Calculated properties

## WNbTe4, freestanding sheet, uniaxial strain of +1% parallel to the shortest primitive vector
DFT (LDA) results
E_vac − EF: 5.21 eV

## SnZrS4, freestanding sheet, using the TiSnS4 cell parameters
DFT-PBE results
E_vac − EF: 6.15 eV

## MoNbS4, freestanding sheet, -1% equibiaxial in-plane strain
DFT-PBE results
E_vac − EF: 5.98 eV

## ReTiS2Se2, freestanding sheet
WC results
remark: doubtful
E_vac − EF: 5.59 eV

## ReMoSe4, freestanding sheet, +0.75% equibiaxial in-plane strain
DFT (r2SCAN) results
E_vac − EF: 4.46 eV

## Ge2P2Te, freestanding sheet, -1.2% equibiaxial in-plane strain
PW91 results
E_vac − EF: 5.01 eV

## ordered Ge0.5Sn0.5Te2, freestanding sheet
DFT-PBEsol results
E_vac − EF: 4.99 eV

## Cu3CdO4, freestanding sheet, using the CdSn3O4 cell parameters
DFT-PBEsol results
remark: doubtful
E_vac − EF: 5.51 eV

## VWS2Se2, sheet
DFT (r2SCAN) results
remark: doubtful
E_vac − EF: 5.88 eV

## VSe2, sheet, +0.5% biaxial strain in its plane
DFT (r2SCAN) results
remark: not the ground state; doubtful
E_vac − EF: 5.39 eV

## VHfS4, freestanding sheet
DFT-PBE results
E_vac − EF: 5.91 eV

## MoZrSe4, freestanding sheet, in-plane uniaxial ε = +1%, ⊥ shortest lattice translation
DFT-PBEsol results
remark: doubtful: the cell may not be fully relaxed
E_vac − EF: 5.67 eV

## Sn3NbS4Se4, freestanding sheet
DFT-PBE results
remark: doubtful
E_vac − EF: 5.45 eV

## nickelous oxide (NiO), freestanding sheet, in-plane uniaxial ε = +1.2%, ⊥ shortest lattice translation
DFT-PBEsol results
E_vac − EF: 4.99 eV

## NbHfSeSTe2, freestanding sheet
DFT-PBEsol results
E_vac − EF: 4.76 eV

## niobium(IV) selenide (NbSe2), freestanding sheet, in-plane uniaxial ε = +1.5%, ⊥ shortest lattice translation
DFT-PBE results
E_vac − EF: 5.55 eV

## carbon (C), freestanding sheet, -0.8% equibiaxial in-plane strain
WC results
remark: doubtful
E_vac − EF: 4.22 eV

## MoTaSeTe3, freestanding sheet, in-plane uniaxial ε = +2%, ⊥ shortest lattice translation
DFT (r2SCAN) results
remark: doubtful
E_vac − EF: 5.08 eV

## PbTa2S6, freestanding sheet
DFT (LDA) results
E_vac − EF: 6.12 eV

## TiSeTe, freestanding sheet
HSEsol results
remark: doubtful: this k-mesh is coarse for a metal
E_vac − EF: 4.80 eV

## iron dibromide (FeBr2), freestanding sheet
rSCAN results
E_vac − EF: 5.10 eV

## MoHfTe4, freestanding sheet, -0.8% equibiaxial in-plane strain
hybrid DFT (HSE06) results
remark: doubtful: the k-mesh, or the interpolation on it, may be too coarse
E_vac − EF: 5.51 eV

## TaMoSe4, sheet, +2.4% biaxial strain in its plane
DFT-PBE results
E_vac − EF: 5.62 eV

## SrZrTe6, sheet
DFT (r2SCAN) results
remark: doubtful
E_vac − EF: 4.32 eV

## TaSSe, sheet
DFT-PBE results
remark: doubtful
E_vac − EF: 5.04 eV

## Fe2SbCl, freestanding sheet
DFT-PBEsol results
remark: doubtful
E_vac − EF: 4.94 eV

## VHfSe2Te2, freestanding sheet
DFT (LDA) results
remark: doubtful
E_vac − EF: 5.35 eV

## ordered ZrTa0.5Nb0.5S2Se2, freestanding sheet, -0.75% equibiaxial in-plane strain
DFT (r2SCAN) results
remark: doubtful
E_vac − EF: 5.27 eV

## ordered ReSe1.5S0.5, freestanding sheet, using the Ta2Se3S cell parameters
DFT-PBE results
remark: doubtful
E_vac − EF: 4.71 eV

## La2O2In2Se3S, freestanding sheet
revPBE+D3(BJ) results
remark: doubtful
E_vac − EF: 6.04 eV

## WPI, freestanding sheet, using the WPBr cell parameters
DFT-PBE results
remark: doubtful
E_vac − EF: 5.24 eV

## Ti3Se5S, sheet, +1% biaxial strain in its plane
DFT-PBE results
E_vac − EF: 5.39 eV